Crystal & Symmetry & Method & E_form [eV/atom] \\
\hline
Y3ScO6 (yttrium scandium oxide) & R-3, No. 148 & r2SCAN & -3.87 \\